Calculated properties

[HSE06 hybrid DFT] low-density a-InGaZnO4 (5.24 g/cm³) with interstitial O, site with a peroxide configuration at q = 0, O–Ga bonds of 1.94 and 1.97 Å on one O, O–Zn of 1.97 Å and O–In of 2.34 Å on the other (remark: a learned potential made the glass; not checked against measurements, and a related check on crystals missed; the RPA puts such levels lower in energy; one site in one model; includes a lasting rearrangement of the glass): transition level below conduction band (0/-2) = 0.89 eV
[a collision-limit estimate on ωB97M-V//PBE0-D3(BJ) with Lindemann falloff] the gas-phase reaction W(C6H6)2 → W(C6H6) + C6H6 (remark: not checked against measurements; a ground state's spin is unsure; the products need a change of spin): log10 of an upper bound on the rate constant in s⁻¹ (300 °C, in 100 Pa of N2) = -15.5
[scalar-relativistic LDA] pair of neutral Ni and Ga atoms in vacuum, lowest-lying state found, central collision (b = 0), energy in the centre-of-mass frame (remark: not checked against measurements): distance of closest approach (at 1 eV) = 1.593 Å, distance of closest approach (at 3 eV) = 1.528 Å, distance of closest approach (at 10 eV) = 1.389 Å, distance of closest approach (at 30 eV) = 1.208 Å, distance of closest approach (at 100 eV) = 0.983 Å, distance of closest approach (at 300 eV) = 0.769 Å
[r²SCAN+rVV10] wurtzite Al0.67Sc0.33N with La on 8.33% of the cation sites, (0001) film at -2% biaxial strain, one quasi-random Al28Sc16La4N48 cell: effective coordination number of Al = 4.0, mean bond length of Al = 1.904 Å, effective coordination number of Sc = 4.0, mean bond length of Sc = 2.079 Å, effective coordination number of La = 4.0, mean bond length of La = 2.322 Å
[HSE06 on r²SCAN geometries] amorphous Ga-Zn-O with Ga:Zn = 2:1, O atom (bonded to 3 Ga; 3.07 Å from the defect) at interstitial H (charge -1; as a hydroxyl; nearest metals Zn at 2.4 Å, Zn at 2.5 Å, Zn at 2.6 Å, Zn at 2.8 Å and Ga at 2.8 Å) (remark: such values missed their lab check; a learned potential made the glass; metals trap two of the electrons, and in HSE06 such forms are almost never as stable as charge +1; includes a lasting rearrangement of the glass): quadrupole coupling C_Q of ¹⁷O = 3.70 MHz
[ωB97M(2) with measured sublimation enthalpies] reaction Ru(acac)3(g) + 3/2 Al(CH3)3(g) → Ru(s) + 3/2 Al(acac)(CH3)2(g) + 15/4 C2H4(g) + 3/2 CO2(g), acac: acetylacetonate (remark: the same calculation in ωB97M-V missed its lab check): reaction enthalpy at 298 K = -1.68 eV
[detailed balance with unit sticking on rev-vdW-DF2] O2 adsorbed on Si-terminated ZrSi2(021) (axes c < a < b) (remark: this method missed its lab check on binding energies; some starts fell apart, so it may be short-lived): log10 of the desorption rate constant in s⁻¹ (200 °C) = -14.1, log10 of the desorption rate constant in s⁻¹ (300 °C) = -8.8, log10 of the desorption rate constant in s⁻¹ (400 °C) = -5.1
[CCSD(T) with measured sublimation enthalpies and rev-vdW-DF2's formation energy of the solid] reaction 2 NiCp2(g) + SiH3CH3(g) → Ni2Si(s) + 4 CpH(g) + 1/2 C2H4(g): reaction enthalpy at 298 K = -1.30 eV